DFT results

r2SCAN meta-GGA predicts that CuIr (P4/mmm) has a D(E) averaged from about 0.2 eV below to about 0.2 eV above EF of 1.488 states/eV per atom, a Hill-averaged shear modulus GH of 75.95 GPa, an isotropic Young's modulus in the Voigt–Reuss–Hill (VRH) scheme of 206.9 GPa, a c12 of 211.6 GPa, a c13 of 217.7 GPa and a c33 of 255.7 GPa.

r2SCAN meta-GGA gives LiIn (Pm-3m) an electron-phonon coupling strength λ of 0.716 and a mean free path le of conduction electrons at 300 K of 8.393 nm.